DFT results

| Formula | Space group | System | Functional | Remark | Result |
|---|---|---|---|---|---|
| Li₂MgCdAs₂ | P4̄m2 | - | hybrid DFT (HSE06) | - | average volume per atom 20.0 Å3/atom |
| SrLa₄ | I4/mmm | - | OFR2 | doubtful: it includes the strain energy of another functional's geometry | E_f 0.06 eV/atom |
| RbGaBiH | P3m1 | - | hybrid DFT (HSE06) | - | calculated largest gap near EF 0.289 eV; calculated E_gap (HOMO-LUMO) 0.289 eV |
| Fe3C-type Pt₃Si | - | zinc-on-platinum substitution (site 2 of 2), 1 out of 24 | DFT-LDA | - | mean density of states in a window of roughly ±0.4 eV centred on EF 0.338 states/eV per atom |
| Sr₂CN₂F₂ | P3̄m1 | (112̄0) facet, film thickness 6.0 Å | HISS | - | calculated Eg^dir 3.952 eV |
| Ca₂Pd | P6̄2m | - | r2SCAN+SOC | - | mean density of states in a window of roughly ±0.2 eV centred on EF 0.499 states/eV per atom |
| Cs₂HgBr | Cmcm | - | DFT (PBEsol) | - | K0 8 GPa |
| AgTl₂CrCl₆ | C2/m | (010) facet, film thickness 6.9 Å | DFT (r2SCAN) | - | largest local spin magnetic moment μ_spin 2.923 Bohr magnetons |
| SrMn₂F₆ | C2/m | (010) facet, film thickness 4.1 Å | r2SCAN+rVV10 | not the ground state | largest local spin magnetic moment μ_spin 4.251 Bohr magnetons |
| Sr₃CaHf₄O₁₂ | Pm | scandium-on-hafnium substitution (site 2 of 2), 1 out of 8 | AK13 | - | total magnetic moment per cell 1.002 Bohr magnetons; largest local spin magnetic moment μ_spin 0.123 Bohr magnetons |
| PdCd | P4/mmm | (110) facet, film thickness 6.4 Å | mBEEF | doubtful: it includes the strain energy of another functional's geometry | surface energy per unit area 0.95 J m-2 |
| HfPd4Au4 | I4/mmm | (100) surface, 8.6 Å film | DFT (r2SCAN) | - | surface energy per unit area 1.52 J m-2 |
| Co₃Tl₂O₈ | C2/m | - | DFT (PBEsol) | - | Poisson's ratio (Hill) 0.336; longitudinal wave velocity of the polycrystalline aggregate 5.293 km s⁻¹; vt (polycrystal) 2.634 km s⁻¹; θD from the mean sound velocity 395.3 K |
| Zr₂Sn | I4/mmm | (001) facet, film thickness 14.3 Å | DFT (PBEsol) | - | surface energy per unit area 2.43 J m-2 |
| In₂Al₄PSb₅ | P1 | neutral indium on the aluminum site (site 4 of 4), supercell size: 24 atoms | HISS | - | calculated largest gap near EF 1.334 eV; calculated E_gap (HOMO-LUMO) 1.334 eV |
| AuAgS4 | P2/c | P substituting for S (site 1 of 2), 1 in 16 | r2SCAN+D3(BJ) | doubtful: it includes the strain energy of another functional's geometry | ΔE_sub 0.72 eV |